DFT results

compound & space group & functional & result \\
\hline
Al1 S4 Sr1 Y1 & P2₁/m & r²SCAN & b-axis hole mass mh,b 0.35 m0; mh* (20° from c*) 3.6 m0; mh at 20° to [100] 5.5 m0 \\
C₄H₁₃Cl₂N₅O₂ & C2/c & r2SCAN+rVV10 & mh* (6° from c*) 3.7 m0; mh at 6° to [100] 5.8 m0; b-axis hole mass mh,b 9.5 m0 \\
Cr2 H12 Ra3 & P3̄m1 & r²SCAN & hole effective mass in the ab plane 40 m0 \\
CsNa3Li12Ge4O16 & I4/m & r²SCAN & hole effective mass in the ab plane 4.0 m0; m*h,∥c 5.5 m0 \\
GaSe2 & P1 & r2SCAN+rVV10 & mh at 5° to [100] 1.2 m0; hole mass 5° off the (010) normal 10 m0; hole eff. mass (5° from c) 19 m0 \\
ScVO4 & P2/c & r²SCAN & mh at 4° to [100] 0.76 m0; mh* (4° from c*) 2.4 m0; b-axis hole mass mh,b 14 m0 \\
F6 Na1 V1 Zn1 & P3̄1c & r2SCAN+U & hole effective mass in the ab plane 44 m0 \\
Cl5 Mn1 Np1 & C2/c & r2SCAN+U+rVV10 & m*h (∥ [101]) 1.5 m0 \\
KFe(SO4)2·H2O & P21/m & r2SCAN+U & b-axis hole mass mh,b 14 m0; m*h (∥ [101]) 20 m0 \\
Cs1 F4 H3 & R3̄c & r²SCAN & hole effective mass in the ab plane 27 m0; m*h,∥c 4.0 m0 \\
alumina & P3̄1c & r²SCAN & hole effective mass in the ab plane 3.0 m0; m*h,∥c 2.8 m0 \\
Ag2 Bi1 Cl6 Cs1 & R3 & r2SCAN+rVV10 & hole effective mass in the ab plane 1.9 m0; m*h,∥c 1.2 m0 \\
Bi2 Pb2 Se5 & P3̄m1 & r2SCAN+rVV10 & hole effective mass in the ab plane 0.29 m0; m*h,∥c 0.69 m0 \\
WMoTe2Se2 & P3m1 & r2SCAN+rVV10 & hole effective mass in the ab plane 0.56 m0 \\
PbC12N4H10Cl2 & P-1 & r2SCAN+rVV10 & hole mass mh at 27 degrees from [110] 2.5 m0; hole mass mh at 27 degrees from [11̄1̄] 3.9 m0; hole mass mh at 18 degrees from [11̄1] 7.6 m0 \\
ordered BeSe₀.₅S₀.₅ & P4̄m2 & r²SCAN & hole effective mass in the ab plane 0.51 m0; m*h,∥c 0.67 m0 \\
Am1 O6 Ra2 Sb1 & R3̄m & r²SCAN & hole effective mass in the ab plane 2.6 m0; m*h,∥c 3.2 m0 \\
Al2 Bi1 In1 S6 & C2/c & r²SCAN & hole effective mass at 13° from the a* axis 0.77 m0; b-axis hole mass mh,b 1.7 m0; hole eff. mass (13° from c) 1.9 m0 \\
Ga3 N1 O3 & R3̄m & r²SCAN & hole effective mass in the ab plane 1.9 m0; m*h,∥c 14 m0 \\
C₁₂H₉Br₂NO₂S & P1̄ & r2SCAN+rVV10 & mh at 3° to [100] 4.8 m0; hole mass 5° off the (010) normal 19 m0 \\
Br4 I2 Rb2 Tc1 & C2/m & r2SCAN+rVV10 & mh* normal to the bc plane 0.73 m0; m*h,∥c 1.9 m0; b-axis hole mass mh,b 2.0 m0 \\
C₄H₁₄Cl₂N₂Pd & P2₁/c & r2SCAN+rVV10 & hole eff. mass (17° from c) 27 m0 \\
copper titanate & P1̄ & r²SCAN & hole mass mh at 14 degrees from [111̄] 1.5 m0; hole mass mh at 17 degrees from [101] 2.2 m0; hole mass 15° off the (010) normal 13 m0 \\
Na3 Np1 Se6 Y2 & C2/m & r2SCAN+rVV10 & b-axis hole mass mh,b 1.7 m0; hole effective mass along the a axis 4.3 m0 \\